{"formula": "tantalum pentoxide (Ta2O5)", "sg": "Pmm2, No. 25", "case": "at p = 10 GPa", "xc": "HSE06@PBE", "theoretical E_gap [eV]": 4.01, "experiment": "Ta2O5 (phase not stated) at ambient pressure: band gap 3.85 eV (crystalline)"}